Calculated properties

1. otherwise H-covered 2×1 Si(001) under an in-plane strain of +3.0%, reaction Cl* + H* → HCl(g) (recombinative desorption) with one atom from each of two neighbouring top atoms that aren't dimerised (SiH-Cl and SiH-H), surface cell area 2.51 nm²: r2SCAN+rVV10 (remark: this method missed its lab check on barriers; a lower path may exist) activation energy 2.16 eV, reverse barrier from the adsorbed products 1.28 eV
2. (2×1) Si0.5Ge0.5(100) with one chlorine atom chemisorbed on each atom of the surface dimers, etch step (*Ge)2(*SiCl)GeCl + Cl2(g) → (*Ge)2GeCl2 + *SiCl2 (Cl2 breaking the Ge-Si dimer bond), attack on the 2.47 Å bond of Ge, initial distances to Cl, Ge, Ge and Si of 2.16, 2.44, 2.45 and 2.47 Å respectively, 1.22 nm² slab cell: r2SCAN+rVV10 (remark: this method missed its lab check on barriers; a lower path may exist; a state is metallic, and so sensitive to the k-mesh; one random arrangement of the alloy) E_act (adsorbed reactants → TS) 1.17 eV, energy of the transition state with respect to the infinitely separated reactants 0.97 eV, reverse barrier 2.72 eV, overall forward barrier (maximum energy rise between any two states in reaction order) 1.17 eV
3. SiO2(101) surface (α-cristobalite) bearing 4.9 OH/nm² as single silanols, reaction O-HfI3* + H2O → O-HfI2(OH)* + HI (co-reactant's ligand exchange; following O-H* + HfI4 → O-HfI3* + HI; the grafted Hf is bonded to one O and one OH of the surface), surface cell area 1.63 nm²: rev-vdW-DF2//r2SCAN+rVV10 (remark: r2SCAN+rVV10 missed its lab check on barriers) barrier height referenced to the adsorbed state 0.96 eV, ETS − E(separated reactants) -0.08 eV, reverse barrier relative to an intermediate state 0.23 eV, maximum uphill energy along the full pathway through desorption, from any state to any later one 1.07 eV
4. bare W(110) slab, reaction SiMe2(NMe2)2 → SiMe2(NMe2)* + NMe2* (SiMe2(NMe2)2 = bis(dimethylamino)dimethylsilane), 1.13 nm² surface unit cell: rev-vdW-DF2//r2SCAN+rVV10 (remark: r2SCAN+rVV10 missed its lab check on barriers; crowded by its periodic images) surface reaction barrier starting from the adsorbed state 0.21 eV, energy of the transition state with respect to the separated reactants -1.39 eV
5. β-Si3N4(0001) surface with 6.0 NH2/nm² and 6.0 NH/nm², reaction N-SiH(NMe2)2* + H → N-SiH(NMe2)* + HNMe2 (ligand's removal by a hydrogen atom; following N-H* + SiH(NMe2)3 → N-SiH(NMe2)2* + HNMe2; the grafted Si is bonded to one NH of the surface), surface cell area 1.50 nm²: r2SCAN+rVV10 (remark: not checked against measurements; the saddle covers only part of the step) barrier height referenced to the adsorbed state 0.17 eV, ETS − E(separated reactants) -0.08 eV, reverse barrier from the adsorbed products 0.11 eV, maximum uphill energy along the full pathway through desorption, from any state to any later one 0.27 eV
6. otherwise H-covered 2×1 Ge(001) under an in-plane strain of +1.5%, reaction Cl* + H* → HCl(g) (recombinative desorption) at the two atoms of one dimer (Ge-Cl and Ge-H), surface cell area 2.64 nm²: RPBE//r2SCAN+rVV10 (remark: r2SCAN+rVV10 missed its lab check on barriers; no saddle was found) activation energy 1.46 eV
7. clean (-111) facet of m-HfO2, etch step *HfCl + HCl(g) → *HfCl-Cl + H (on 1 O) (HCl splitting its H-Cl bond; once the site has reacted with 1 HCl), surface unit cell of 1.31 nm²: r2SCAN+rVV10 (remark: not checked against measurements; a higher saddle may lie on the way; a lower path may exist; the saddle covers only a later part of the step) activation barrier relative to the initial state 0.43 eV, ETS − E_separated reactants -0.76 eV
8. hybrid organosilica glass (SiCOH) with CH2 substituted for one in four bridging oxygens (simulation cell Si32C16O48H32), reaction Si-C + H2O → Si-OH + H-C of one molecule with one Si-C bond, reaction at the bond whose TS lies lowest of those examined: PBE0-D3(BJ) on r2SCAN+rVV10 geometries (remark: barely checked against measurements; the glass is a bond-switching model; probably about 0.2 eV too low, to judge by coupled cluster on molecules) activation energy relative to the molecule's lowest-energy state next to the bond 2.10 eV